r2SCAN+rVV10 run on CuIn₃P₂Te₂ (space group P4̄m2) finished: net magnetic moment = 0.0 μB/atom
r2SCAN+rVV10 run on Nd₆Ge₃Se₁₄ (space group P3) (remark: 4f moments left out) finished: net magnetic moment = 0.0 μB/atom
r²SCAN run on MgPd2In3 (space group Cmcm) finished: net magnetic moment = 0.0 μB/atom
B3LYP run on Ga₃₂O₄₇Se (space group C2) finished: net magnetic moment = 0.0 μB/atom
HSE06+D3 run on WTe₁₆Se₇O₅₆ (space group Cm) finished: net magnetic moment = 0.0 μB/atom
GGA-PBEsol run on La₂IrO₆ (space group P2₁/c) finished: net magnetic moment = 0.0 μB/atom
r2SCAN+rVV10 run on KBa₃Ga₅Se₁₀Cl₂ (space group P1) finished: net magnetic moment = 0.0 μB/atom
r²SCAN run on ZrTiAg (space group P4/nmm) finished: net magnetic moment = 0.0 μB/atom
r2SCAN+rVV10 run on Eu₂Y (space group P6₃/mmc) finished: net magnetic moment = 0.2 μB/atom
HSE06+D3 run on orthorhombic ZnSnN2 (space group Pna21) finished: net magnetic moment = 0.0 μB/atom
r²SCAN run on Ta₄W (space group I4/m) finished: net magnetic moment = 0.0 μB/atom
r²SCAN run on Nd2Rh4In3 (space group Cmce) (remark: 4f moments left out) finished: net magnetic moment = 0.0 μB/atom
r²SCAN run on Ca₂Rh (space group Fm3̄m) finished: net magnetic moment = 0.0 μB/atom
r2SCAN+rVV10 run on Hg₂₄Cd₇CrSe₃₂ (space group Cm) (remark: the magnetic order is undecided) finished: net magnetic moment = 0.0 μB/atom
r2SCAN+rVV10 run on Cs2K2Au (space group P4/mmm) (remark: the magnetic order is undecided) finished: net magnetic moment = 0.0 μB/atom
r²SCAN run on V₂Si (space group Pnma) finished: net magnetic moment = 0.0 μB/atom
r²SCAN run on Mn5Ga (space group C2/m) finished: net magnetic moment = 0.0 μB/atom
GGA-PBEsol run on PbTe₂ (space group I4/mcm) finished: net magnetic moment = 0.0 μB/atom
r2SCAN+U run on Mg2MoO4 (space group Pbca) (remark: the magnetic order is undecided) finished: net magnetic moment = 0.3 μB/atom
r²SCAN run on ScNiZn (space group Cmcm) finished: net magnetic moment = 0.0 μB/atom
r²SCAN run on CaIrCu (space group Imma) finished: net magnetic moment = 0.1 μB/atom
LDA run on TaV₂C₂ (space group R3̄m) finished: net magnetic moment = 0.0 μB/atom
r2SCANh run on chalcopyrite cadmium silicon diarsenide finished: net magnetic moment = 0.0 μB/atom
LDA run on CaZrN2 (space group R-3m) finished: net magnetic moment = 0.0 μB/atom
r2SCAN+rVV10 run on BiAlTe (space group Pnma) finished: net magnetic moment = 0.0 μB/atom
r²SCAN run on DyFe₆Ge₆ (space group Cmcm) (remark: 4f moments left out) finished: net magnetic moment = 0.0 μB/atom
LDA run on CaNiGa₄ (space group Cmcm) finished: net magnetic moment = 0.0 μB/atom
r2SCAN+U run on Cu₁₆Cd₇PdO₃₂ (space group I4̄) finished: net magnetic moment = 0.0 μB/atom
r²SCAN run on ZnBe2Te3 (space group Imm2) finished: net magnetic moment = 0.0 μB/atom
r2SCAN+rVV10 run on CoCd₃In₈Sn₄As₁₆ (space group I4̄m2) finished: net magnetic moment = 0.0 μB/atom
r²SCAN run on AgCuAl₂S₄ (space group I4̄2m) finished: net magnetic moment = 0.0 μB/atom
r²SCAN run on ScAl (space group Cmcm) (remark: the magnetic order is undecided) finished: net magnetic moment = 0.2 μB/atom